DFT results

* Y2SnS4 (yttrium tin sulfide) (R-3m): DFT-r2SCAN G-modulus 13 GPa, Young's modulus 34 GPa
* Sc3Hf6Ir6PdPt2Bi3Sb6 (P3m1): DFT-r2SCAN density 12.11 g/cm^3, E_compound − E_competing phases 14 meV atom⁻¹, cohesive energy (E_coh) 5.85 eV/atom
* Ba3Nb3W2O15 (barium niobium tungsten oxide) (P4/m): DFT-r2SCAN plasma energy (minimum over polarisation directions) 1.46 eV, median-to-maximum ratio of the plasma frequencies along the three principal axes 0.35, solar absorptance α_s (flat surface) 53 %, light transmittance τ_v of a layer of thickness 10 nm under daylight illumination 98 %, plasmonic quality factor −ε_1/ε_2 at 633 nm 0.00, reflectivity at 633 nm 5 %
* CaIn5Pb2 (P4/mmm): DFT-PBEsol G-modulus 12 GPa, Young's modulus 33 GPa
* GdLuO3 (gadolinium lutetium oxide) (Ibca): DFT-r2SCAN maximum atomic magnetic moment μ_max 6.85 Bohr magnetons, spontaneous magnetization 0.00 T, energy of the lowest non-ferromagnetic order relative to the ferromagnetic state -3 meV per magnetic atom
* TiVO3 (titanium vanadium oxide) (R3c): derived from displacements and Berry phases for the dielectric response (r²SCAN+U) average frequency of the IR-active modes 257 cm-1
* full-Heusler Fe2VAl: DFT-r2SCAN (remark: without LO-TO splitting) ω_max(Γ) 394 cm-1
* Be5Te4S (P21): a model fitted to full electron-phonon transport (PBEsol, on bands fitted to HSE06's, with spin-orbit coupling) peak directionally averaged thermoelectric power factor for holes, predicted by a model fit to full matrix elements 18 μW/(cm K²)